Computed values

Na₂CdSiSeS₃ (space group #8); PBEsol; energy of mixing from Na2CdSiSe4 and Na2CdSiS4 in the I-42m structure: 2.655 meV/atom; hole mass (harmonic mean over directions): 0.908 m_e